1. cubic ScAs (100)/monoclinic Bi2In4S9 (001): r²SCAN+rVV10 minimum atom–atom distance between film and substrate 2.60 Å, interfacial dipole energy -0.32 eV
2. cubic MgPd (111)/orthorhombic Sr3P4 (010): r²SCAN+rVV10 minimum atom–atom distance between film and substrate 2.28 Å, interfacial dipole energy 1.55 eV
3. CrB-type NiB (010)/t-HfO2 (001): r²SCAN+rVV10 minimum atom–atom distance between film and substrate 1.98 Å, interfacial dipole energy 0.37 eV
4. bixbyite Lu2O3 (110)/cubic C (110): r²SCAN+rVV10 minimum atom–atom distance between film and substrate 1.45 Å
5. hexagonal Pr (0001)/2H delafossite AgAlO2 (11-20): r²SCAN+rVV10 minimum atom–atom distance between film and substrate 2.28 Å, interfacial dipole energy -0.36 eV
6. orthorhombic Ru5Si3 (110)/cubic ScAuSn (110): r²SCAN+rVV10 minimum atom–atom distance between film and substrate 2.53 Å, interfacial dipole energy 0.43 eV
7. body-centered cubic Ta (100)/cubic NaBr (100): r²SCAN+rVV10 minimum atom–atom distance between film and substrate 2.92 Å, interfacial dipole energy 1.55 eV
8. cubic ZrB12 (110)/pyrochlore-type La2Zr2O7 (110): r²SCAN+rVV10 minimum atom–atom distance between film and substrate 1.37 Å, interfacial dipole energy 1.21 eV
9. P63/mmc Tm(0001) on R-3 MgPSe3(0001): r²SCAN+rVV10 minimum atom–atom distance between film and substrate 2.59 Å, interfacial dipole energy -1.77 eV
10. NaCl-type TbN (100)/quartz-type AlAsO4 (01-12): r²SCAN+rVV10 minimum atom–atom distance between film and substrate 1.87 Å
11. Imm2 Cu2SnTe3(010) on Pnma SrCaSi(100): r²SCAN+rVV10 minimum atom–atom distance between film and substrate 2.29 Å, interfacial dipole energy 2.25 eV
12. hexagonal Ta2GaC (0001)/trigonal GaPO4 (0001): r²SCAN+rVV10 minimum atom–atom distance between film and substrate 2.06 Å, interfacial dipole energy -0.16 eV
13. Im-3m K(111) on P63/mmc BN(0001): r²SCAN+rVV10 minimum atom–atom distance between film and substrate 3.40 Å, interfacial dipole energy 0.67 eV
14. cubic Laves phase NdMg2 (100)/tetragonal Sr3Ti2O7 (001): r²SCAN+rVV10 minimum atom–atom distance between film and substrate 1.93 Å, interfacial dipole energy 2.18 eV
15. cubic Co2MnGa (111)/trigonal SnSe2 (0001): r²SCAN+rVV10 minimum atom–atom distance between film and substrate 2.34 Å, interfacial dipole energy -1.37 eV
16. hexagonal Hf (0001)/tetragonal Ba2SnO4 (001): r²SCAN+rVV10 minimum atom–atom distance between film and substrate 2.03 Å, interfacial dipole energy 4.00 eV